Simulation summary

crystal	symmetry	system	functional	remark	result
titanium (Ti)	No. 194	freestanding 0.61-nm-diameter nanowire oriented along the [2-1-10] direction, 5 atoms per repeat, 300 K, current along the wire	RPBE on rescaled r²SCAN geometries	not checked against measurements; partly reconstructed from the ideal cut	ballistic conductance 3.63 G₀; Sharvin conductance per unit area 0.933 ×10¹⁵ S/m²; ratio of ballistic conductance per cross-sectional area to that of the bulk 1.50; σ/σ<sub>bulk</sub> (same constant τ) 1.34; majority-spin ballistic conductance fraction G<sub>maj</sub>/(G<sub>maj</sub> + G<sub>min</sub>) 59 %
a-InGaZnO<sub>4</sub> slab with a surface OH concentration of 6.9 per nm²	-	reaction O-H* + GaCl3 → O-GaCl2* + HCl (first ligand exchange), 1.16 nm² cell	RPBE//r²SCAN+rVV10	not checked against measurements; one patch of a glass that a learned potential made	reaction energy from separated reactants to separated products -0.17 eV; energy of reaction ΔE<sub>r</sub> at the most favourable site studied (reactants and products both separated) -0.31 eV; pre-desorption reaction energy E<sub>rxn</sub> (vs. separated reactants) -0.03 eV; ΔE for desorption of the volatile product -0.14 eV
ferroelectric orthorhombic hafnia	-	complex of a N-for-O substitution and a C-for-O substitution, charge +3, at a 3-fold site of O, C1 symmetry, local vibrational mode: the 2nd highest of 2	PBEsol at r²SCAN's lattice	its lab check passed, but had no case like this; the structure may be metastable in r2SCAN	vibrational frequency in the harmonic approximation 845 cm⁻¹
the aqueous cleavage of the Si-O bond of SiF-O at a corner of the cube Si8O12, whose other corners bear H (a cluster model of SiO2) by water	-	3 further explicit waters, in pure water, associative path	ωB97M-V/SMD//B3LYP-D4	this method missed its lab check	overall free-energy barrier ΔG‡ (25 °C, largest climb from the reactants or any earlier minimum) 65.2 kJ/mol; common logarithm of the transition-state theory (TST) rate per bond per second in pure water at 25 °C 1.4
anatase TiO<sub>2</sub> co-doped with 1 Be and 1 W on Ti sites per 16 formula units	-	lowest arrangement found, stress-free, space group P1, the ideal anatase cell's axes a ≤ b	PBEsol on r²SCAN+rVV10 geometries	not checked against measurements	site-averaged aa component of the Be Born effective charge tensor 2.59 e; average Born effective charge of Be along the b axis 2.11 e; avg. Be Born effective charge (BEC, cc component) 2.15 e; site-averaged aa component of the O Born effective charge tensor -3.13 e; average Born effective charge of O along the b axis -3.07 e; avg. O Born effective charge (BEC, cc component) -2.72 e
rutile germania	-	complex of an O vacancy and a Si-for-Ge substitution, charge +1, spin 1/2, about C2v symmetry, nucleus: Si with 5 O at 1.67 to 1.76 Å, part of the defect, 3.76 Å from the atom with the most spin	r²SCAN on HSE06 geometries	this charge is never the stable one; the isotropic part lacks core polarization	²⁹Si isotropic hyperfine coupling constant -5.59 MHz; anisotropic part b of the silicon-29 hyperfine interaction (where A∥ = a + 2b) -0.92 MHz
amorphous In-Ga-O with In:Ga = 3:1	-	O atom (bonded to 4 In; 2.79 Å from the defect) at interstitial H (charge -1; as a hydroxyl; nearest metals Ga at 2.4 Å, In at 2.6 Å, In at 2.7 Å, In at 2.8 Å and In at 2.9 Å)	HSE06 on r²SCAN geometries	such values missed their lab check; a learned potential made the glass; metals trap two of the electrons, and in HSE06 such forms are almost never as stable as charge +1; includes a lasting rearrangement of the glass	electric quadrupole coupling constant C_Q of the O-17 nucleus -2.32 MHz
hydroxylated m-ZrO<sub>2</sub>(-111) slab with 4.5 bridge-bonded OH per nm² of surface	-	Cl atom (bonded to Cl, and to O and Zr of the surface) of intact adsorbed Cl2, coverage 0.75 per nm²	HSE06 ΔSCF on r²SCAN+rVV10 geometries	not checked against measurements; at best metastable, as a reacted form is lower; a bond of the surface opens; less sure, as electrons probably drifted into a level that the hole pulls down	BE(Cl 2p3/2) − BE(Cl 2p3/2, Cl bonded to Cl in Cl<sub>2</sub> gas) -2.42 eV
sapphire (aluminum oxide)	-	complex of a La-for-Al substitution and a Ga-for-Al substitution, charge -1, spin 1/2, about C1 symmetry, nucleus: Al with 6 O at 1.84 to 1.98 Å, 3.67 Å from the atom with the most spin	PBEsol on HSE06 geometries	this charge is never the stable one; the sign means little, as η is near 1	²⁷Al quadrupolar coupling constant -2.65 MHz
BTO (BaTiO<sub>3</sub>)	No. 99	cleavage along the (001) plane, tetragonal perovskite structure, cut between atomic planes 1.97 Å apart, with O outermost on one side and Ba on the other	r²SCAN	not checked against measurements; in r2SCAN the structure is unstable, or nearly so, even before it's strained	maximum traction under rigid separation 13.3 GPa; separation δ at maximum traction 0.6 Å
p(2×2) asymmetric-dimer phase of bare Si(100)	-	band of the antisymmetric C-H stretch of CH3 bonded to N (the higher in wavenumber of 2 such; 9 modes per cell) at the reacting site after the step HfCp(NMe2)3 → Hf(C5H5)(NMe2)2* + NMe2*, 1.2 nm² cell	r²SCAN+rVV10	the product may have lower forms	intensity-weighted ⟨ν̃_harm⟩ 3052 cm⁻¹; fundamental frequency in the Morse oscillator model 2914 cm⁻¹; harmonic band position after H → D exchange 2260 cm⁻¹
perovskite SrTiO3 with 4 Ca for Sr in 8 formula units	-	one quasi-random cell, (111) film clamped to the lattice of SrRuO3, space group P1	GGA-PBEsol	not checked against measurements; the perovskite cell's tilts and polarity may come from its cation order	strain energy referenced to the fully relaxed, stress-free cell 15.3 meV per formula unit
wurtzite gallium(III) nitride	No. 186	complex of a Si-for-Ga substitution and an In-for-Ga substitution, charge +1, atom: Si with 4 N at 1.76 to 1.79 Å, part of the defect	PBEsol ΔSCF on r²SCAN geometries	such values missed their lab check; the frozen core may make Si's shifts 10 to 20% too large	Si 2p core-level shift with respect to Si_Ga in the +1 charge state -0.06 eV
wurtzite AlN co-doped with In (16.7% of cation sites) and La (16.7% of cation sites)	-	stress-free, one quasi-random Al32In8La8N48 cell	r²SCAN+rVV10	-	ε<sub>⊥</sub>(0) relative to c at fixed strain 12.05; static dielectric tensor component ε<sub>33</sub> at fixed strain 13.81
F-terminated m-ZrO<sub>2</sub>(-111) (18.0 F nm⁻²)	-	reaction Zr(OH)3* + F* + H2O(g) → Zr(OH)4* + HF(g) at a top Zr atom (originally bonded to 6 F; already out on the surface, 6.4 Å from its lattice site), in a rebuilt form of the surface, 1.33 nm² cell	RPBE//r²SCAN+rVV10	not checked against measurements; a state may be metastable; includes a rearrangement of the surface; the surface has many rebuilt forms, and lower ones may exist; the surface is metastable, as it has a lower form	reaction energy for uptake of the ligand -0.81 eV
zincblende gallium(III) arsenide	No. 216	complex of a Ga-on-As antisite and a Ga-on-As antisite, charge +1, spin 1/2, about Cs symmetry, nucleus: Ga with 4 Ga at 2.56 to 2.91 Å, part of the defect and with the most spin	DD-PBE0 on HSE06 geometries	the ground state is unsure; the isotropic part lacks core polarization	A<sub>iso</sub>(⁶⁹Ga) -119 MHz; axial hyperfine coupling constant b of ⁶⁹Ga (with A∥ = a + 2b) 71.5 MHz
amorphous Ga-Zn-O with Ga:Zn = 5:1	-	Ga atom (bonded to 4 O; 3.79 Å from the defect) at interstitial H (charge -1; as H on metal; nearest metals Ga at 1.6 Å, Ga at 2.7 Å, Ga at 3.2 Å, Ga at 3.2 Å and Zn at 3.4 Å)	LAK on r²SCAN geometries	such values missed their lab check; a learned potential made the glass; usually not the lowest form at this charge; includes a lasting rearrangement of the glass	C_Q (e²qQ/h) of ⁷¹Ga -23.0 MHz
gas-phase dissociative electron attachment e⁻ + SnF(hmds) → Sn(hmds)⁻ + F	-	hmds: bis(trimethylsilyl)amido	ωB97M-V//ωB97X-D3(BJ)	not checked against measurements	thermodynamic threshold (T = 0 K) 4.20 eV
Mn dissolved interstitially in low-k organosilicate glass (SiCOH) with two CH3 groups for every three Si	-	charge +2, mean over cells' lowest sites	r²SCAN	the glass is a bond-switching model	net Bader charge of Mn 1.57 e; total magnetic moment 5 μ_B
reaction Hf(CpH)Cl* → HfCl* + CpH* on Hf/N-terminated HfN(100)	-	-	rev-vdW-DF2	this method missed its lab check; DFT didn't follow the whole path	activation energy from the adsorbed reactant 1.49 eV
isolated Sn(ads) at step B (triangular microfacet) of Cu(111)	-	-	transition-state theory on RPBE with r²SCAN+rVV10's prefactor	the same calculation in r2SCAN+rVV10 missed its lab check on barriers	Γ<sub>edge</sub> per path for hops along the step foot at 25 °C 1e+08 s⁻¹; Γ<sub>edge</sub> per path for hops along the step foot at 100 °C 7.1e+08 s⁻¹; Γ<sub>edge</sub> per path for hops along the step foot at 250 °C 6.6e+09 s⁻¹; Γ<sub>edge</sub> per path for hops along the step foot at 400 °C 2.3e+10 s⁻¹
the reaction H2* → 2 H* on Al-terminated Al3Ti(110) precovered with 11.4 Cl per nm²	-	1.4 nm² cell	RPBE//rev-vdW-DF2	not checked against measurements; the surface itself rearranges; an adsorbed state may be short-lived; the layer rearranges into a lower form than its reference; the layer has a lower arrangement that the search missed; may include a further rebuilding of the surface	surface reaction energy ΔE, each adsorbate in its own cell -0.26 eV
vacant O site in amorphous In–Ga–Zn oxide (In:Ga:Zn = 2:1:2)	-	mean over samples	DD-PBE0 + transition-state theory with r²SCAN prefactors	a learned potential made the glass; not checked against measurements	log10 of the defect diffusion coefficient in cm²/s at 100 °C, with the Fermi level at the CBM and trapping at charge 0 -23.5
water attack on Si(OH)F<sub>2</sub>-OH with Si–O bond rupture under aqueous conditions	-	3 further explicit waters, in pure water, associative path	PBE0-D3(BJ)/SMD//B3LYP-D4	this method missed its lab check; the change with temperature is unreliable	common logarithm of the transition-state theory (TST) rate per bond per second in pure water at 80 °C 7.2; common logarithm of the transition-state theory (TST) rate per bond per second in pure water at 160 °C 6.8
rutile SnO<sub>2</sub>(110) hydroxylated to 4.7 terminal OH and 4.7 bridging OH per nm²	-	surface O atom (bonded to 2 Sn; accepting an H bond from N, accepting an H bond from O; 0.7 Å below the adsorbate-free surface's top heavy atom) beside the adsorbed product of the step (O)2Sn(NMe2)2* + H2O → (O)2Sn(NMe2)(OH)* + HNMe2 (earlier: Sn(NMe2)4 binds at O-H and loses NMe2 as HNMe2, then the grafted group loses NMe2 as HNMe2 to another O-H), coverage 0.78 per nm²	r²SCAN on r²SCAN+rVV10 geometries	one NMe2 had taken a further hydrogen beforehand, which the equation doesn't show; the product may have lower forms	Bader charge on O in the ground state -1.28 e; Bader charge on O in the core-hole state, including the charge of the hole -0.79 e
parallel-plate capacitor of wurtzite-type Al<sub>0.75</sub>Y<sub>0.25</sub>N(0001) with both Ni(111) plates grounded	-	8 cation planes thick, ordered alloy with zigzag chains of the rarer cation, fcc Ni strained to fit the film, abrupt single-domain model	r²SCAN+rVV10	this method missed its lab check; includes any change in the interface's bonding	switching-induced shift of the electron injection barrier (P away from minus toward the electrode) -0.42 eV; effective screening length of the electrodes -0.016 Å
the reaction Rh(MeCp)(chd)* → Rh(MeCp)* + chd* on Rh(211) precovered with 7.9 NH per nm²	-	1.78 nm² cell, chd: 1,3-cyclohexadiene	r²SCAN+rVV10//rev-vdW-DF2	the same calculation in rev-vdW-DF2 missed its lab check on clean surfaces' barriers; DFT didn't follow the whole path; the slab's lower magnetic state isn't used	activation energy from the adsorbed reactant 1.66 eV; transition-state energy referenced to the vapor-phase reactant 0.41 eV
the reaction Si3H8* → SiH3SiH2* + SiH3* on Si-terminated TaSi2(10-12) precovered with 11.8 Si per nm²	-	1.53 nm² cell	harmonic transition-state theory on rev-vdW-DF2	this method missed its lab check on clean surfaces' barriers	log10(k<sub>1</sub>/s⁻¹), forward step, T = 200 °C 1.6; log10(k<sub>1</sub>/s⁻¹), forward step, T = 300 °C 3.3; log10(k<sub>1</sub>/s⁻¹), forward step, T = 400 °C 4.6; log10 of the reverse reaction rate per site in s⁻¹ at unit coverages and 300 °C -8.0; reactive sticking coefficient at 300 °C (log10) -7.9
MgZn3Se4	P-43m	interstitial Cr, an ordered alloy, in the growth that favours it most, with chemical potentials relative to the elements of 0 eV for Cr	r²SCAN with HSE06 band edges	a lower state may be missing; an unsure finite-size correction; not checked against measurements	formation energy (charge +4, Fermi level at VBM) 0.22 eV; formation energy (charge +3, Fermi level at VBM) -0.60 eV
ZrN	Fm-3m	Ar migration by the interstitial mechanism, at rest Ar takes a site of N and pushes that atom out	r²SCAN	not checked against measurements; the small cell strains the interstitial, raising its energy; the small cell strains the saddle, raising its energy	3D migration energy barrier E<sub>m</sub> without zero-point correction 1.73 eV; zero-point-corrected energy barrier to three-dimensional migration 1.71 eV
the gas-phase abstraction MoCl4 + SiCl3 → MoCl3 + SiCl4	-	-	r²SCAN-D4//ωB97X-D3(BJ)	the same calculation in ωB97M-V missed its lab check on transition metals' reaction enthalpies	Δ<sub>r</sub>H(298 K) -92.3 kJ/mol
β-Si<sub>3</sub>N<sub>4</sub>(0001) surface with 6.0 NH<sub>2</sub>/nm² and 6.0 NH/nm²	-	reaction N-W(NtBu)2(NMe2)* + N2H4 → N-W(NtBu)2(NHNH2)* + HNMe2 (co-reactant's ligand exchange; following N-H* + W(NtBu)2(NMe2)2 → N-W(NtBu)2(NMe2)* + HNMe2; the grafted W is bonded to one NH of the surface), 1.50 nm² cell	rev-vdW-DF2//r²SCAN+rVV10	r2SCAN+rVV10 missed its lab check on barriers	barrier height ΔE‡ referenced to the adsorbed reactant state 1.05 eV; barrier height measured from the separated reactants 0.58 eV; E(TS) − E(adsorbed products) 0.81 eV